DFT results

crystal, space group, system, theory, result
CaPd2PAs, I4mm, "(100) surface, 8.4 Å film", r2SCAN, mean nearest-neighbour distance 2.476 Å; film thickness (nucleus to nucleus) 6.811 Å; smallest interatomic separation 2.301 Å
TaNb₄Si₃, C2/c, "Ta_Nb[0] defect, 32-atom cell", HSE06, electronic density of states near the Fermi level (within about 0.4 eV) 0.409 states/eV per atom
Ba₃W₂O₉, R-3c, "Se_W defect, 1 in 4", PBEsol, ΔE_sub 6.38 eV
W₈Cr, I4/mmm, -, PET-OMat-S (machine-learned potential), Hill shear modulus 134.3 GPa; VRH Young's modulus 348.2 GPa; single-crystal elastic constant C11 472.2 GPa; single-crystal elastic constant C12 191.9 GPa; single-crystal elastic constant C13 191.1 GPa; single-crystal elastic constant C33 473.6 GPa